At the RPBE//rev-vdW-DF2 level, the reaction Ru(cymene)(tmm)* + O* → Ru(CH2C(CH)CH2)(cymene)* + OH* on Ru(0001) (cymene: p-cymene, tmm: trimethylenemethane) shows an activation barrier from the separately adsorbed reactants of 0.49 eV.
At the RPBE//rev-vdW-DF2 level, the surface step Ta(CH3)3Cl2* + Si* ⟶ Ta(CH3)3Cl* + SiCl* on TaSi2(10-12) terminated by Si (remark: a lower path, on which other bonds change too, may exist) shows an activation barrier from the separately adsorbed reactants of 1.40 eV.
According to r2SCAN+rVV10//rev-vdW-DF2, Al(N(CH3)2)3* + IrF6* → Al(N(CH3)2)3F* + IrF5* on the Al/Ir-terminated IrAl(110) surface (remark: the same calculation in rev-vdW-DF2 missed its lab check; the surface itself rearranges; only an estimate, as no saddle converged; the top lies below the separated reactants or products) has an activation barrier from the separately adsorbed reactants of -0.19 eV.
At the optB88-vdW//rev-vdW-DF2 level, the surface reaction MoCl4* + H* → MoCl3* + HCl* on the Si-terminated Mo3Si(110) surface (remark: the same calculation in rev-vdW-DF2 missed its lab check; the saddle is only one stage's, and another may be higher; DFT didn't follow the whole path) shows an activation barrier from the separately adsorbed reactants of 0.99 eV.